Computed values

| crystal | case | method | remark | theoretical VBM-referenced mean energy of the in-gap impurity band (IB) for majority spin [eV] | theoretical lower edge of the majority-spin in-gap impurity band relative to the VBM [eV] | theoretical E_top − E_VBM of the majority-spin in-gap impurity band [eV] | filling fraction of the dopant-induced majority-spin band in the gap [%] | fraction of the majority-spin in-gap impurity band localized on In [%] | fraction of the majority-spin in-gap impurity band localized on the nearest neighbors of In [%] |
|---|---|---|---|---|---|---|---|---|---|
| ZnSe (F-43m) with In on 6.25% of the Zn sites (1.4×10²¹ cm⁻³) | periodic array of neutral dopants, at the undoped r2SCAN lattice, no spin-orbit coupling | TASK on r2SCAN geometries | not checked against measurements; its carriers are neither clearly free nor bound | 2.46 | 2.11 | 2.52 | 100 | 33 | 52 |